Calculated properties

## Ca2IrB in P-3m1
r2SCAN results
calculated band gap: 0.00 eV